{"compound": "Ti₃IrCu₂", "space_group": "Cmmm", "method": "r²SCAN", "field gradient Vzz (Cu) [×10²¹ V/m²]": -0.98, "field gradient's asymmetry (Cu)": 0.66, "quadrupole coupling size (Cu) [MHz]": 5.23, "highest NQR line (Cu) [MHz]": 2.80}
{"compound": "ScFeGe", "space_group": "P4/nmm", "method": "r²SCAN", "field gradient Vzz (Ge) [×10²¹ V/m²]": 1.97, "field gradient's asymmetry (Ge)": 0.00, "quadrupole coupling size (Ge) [MHz]": 9.32, "highest NQR line (Ge) [MHz]": 1.55}
{"compound": "Cs3Rb2ReO6", "space_group": "C2/m", "method": "r²SCAN", "field gradient Vzz (Rb) [×10²¹ V/m²]": 10.5, "field gradient's asymmetry (Rb)": 0.09, "quadrupole coupling size (Rb) [MHz]": 33.7, "highest NQR line (Rb) [MHz]": 16.9, "field gradient Vzz (Re) [×10²¹ V/m²]": 4.38, "field gradient's asymmetry (Re)": 0.07}
{"compound": "C17H12ClNO", "space_group": "P-1", "method": "r2SCAN+rVV10", "field gradient Vzz (O) [×10²¹ V/m²]": -13.0, "field gradient's asymmetry (O)": 0.74, "quadrupole coupling size (O) [MHz]": 8.02, "highest NQR line (O) [MHz]": 2.22, "field gradient Vzz (N) [×10²¹ V/m²]": -4.32, "field gradient's asymmetry (N)": 0.66}
{"compound": "LaCu₂AsN", "space_group": "Cmcm", "method": "r²SCAN", "field gradient Vzz (La) [×10²¹ V/m²]": 17.9, "field gradient's asymmetry (La)": 0.73, "quadrupole coupling size (La) [MHz]": 88.9, "highest NQR line (La) [MHz]": 18.0, "field gradient Vzz (Cu) [×10²¹ V/m²]": -4.95, "field gradient's asymmetry (Cu)": 0.16}
{"compound": "AuAlSe₂", "space_group": "P4₂/m", "method": "r2SCAN+rVV10", "field gradient Vzz (Al) [×10²¹ V/m²]": -0.87, "field gradient's asymmetry (Al)": 0.00, "quadrupole coupling size (Al) [MHz]": 3.08, "highest NQR line (Al) [MHz]": 0.923, "field gradient Vzz (Se) [×10²¹ V/m²]": 7.27, "field gradient's asymmetry (Se)": 0.81}
{"compound": "NiAgAs₂", "space_group": "P3̄m1", "method": "r²SCAN", "field gradient Vzz (As) [×10²¹ V/m²]": 5.39, "field gradient's asymmetry (As)": 0.00, "quadrupole coupling size (As) [MHz]": 40.5, "highest NQR line (As) [MHz]": 20.3}
{"compound": "Y₃Rh₉Ga₃Si₂", "space_group": "P6̄2m", "method": "r²SCAN", "field gradient Vzz (Y) [×10²¹ V/m²]": 6.06, "field gradient's asymmetry (Y)": 0.22, "field gradient Vzz (Ga) [×10²¹ V/m²]": 2.62, "field gradient's asymmetry (Ga)": 0.16, "quadrupole coupling size (Ga) [MHz]": 10.8, "highest NQR line (Ga) [MHz]": 5.44}
{"compound": "Zr₂Ga₃Al₃", "space_group": "Pmmm", "method": "r²SCAN", "field gradient Vzz (Zr) [×10²¹ V/m²]": -0.21, "field gradient's asymmetry (Zr)": 0.99, "quadrupole coupling size (Zr) [MHz]": 0.877, "highest NQR line (Zr) [MHz]": 0.232}
{"compound": "Y5MgCu4", "space_group": "P4/mmm", "method": "r²SCAN", "field gradient Vzz (Mg) [×10²¹ V/m²]": -0.54, "field gradient's asymmetry (Mg)": 0.00, "quadrupole coupling size (Mg) [MHz]": 2.58, "highest NQR line (Mg) [MHz]": 0.773}
{"compound": "Na₂NiOsO₆", "space_group": "P2₁/c", "method": "r2SCAN+U", "field gradient Vzz (Na) [×10²¹ V/m²]": -0.59, "field gradient's asymmetry (Na)": 0.63, "quadrupole coupling size (Na) [MHz]": 1.49, "highest NQR line (Na) [MHz]": 0.791, "field gradient Vzz (Ni) [×10²¹ V/m²]": 0.33, "field gradient's asymmetry (Ni)": 0.63}
{"compound": "ZrPdCuSi2", "space_group": "I-4m2", "method": "r²SCAN", "field gradient Vzz (Si) [×10²¹ V/m²]": 0.65, "field gradient's asymmetry (Si)": 0.94}
{"compound": "SrIrGa₅", "space_group": "P4/mmm", "method": "r²SCAN", "field gradient Vzz (Sr) [×10²¹ V/m²]": 0.01}
{"compound": "Li₃RuH₇", "space_group": "P4₂/mnm", "method": "r²SCAN", "field gradient Vzz (Ru) [×10²¹ V/m²]": -8.87, "field gradient's asymmetry (Ru)": 0.12, "quadrupole coupling size (Ru) [MHz]": 98.7, "highest NQR line (Ru) [MHz]": 29.5}
{"compound": "LaCuPF", "space_group": "P4/nmm", "method": "r²SCAN", "field gradient Vzz (La) [×10²¹ V/m²]": 2.15, "field gradient's asymmetry (La)": 0.00, "quadrupole coupling size (La) [MHz]": 10.7, "highest NQR line (La) [MHz]": 2.30, "field gradient Vzz (Cu) [×10²¹ V/m²]": 0.25, "field gradient's asymmetry (Cu)": 0.00}
{"compound": "K2VF5·H2O", "space_group": "C2/c", "method": "r2SCAN+U", "field gradient Vzz (K) [×10²¹ V/m²]": -1.20, "field gradient's asymmetry (K)": 0.84, "quadrupole coupling size (K) [MHz]": 1.74, "highest NQR line (K) [MHz]": 0.970, "field gradient Vzz (V) [×10²¹ V/m²]": -9.16, "field gradient's asymmetry (V)": 0.25}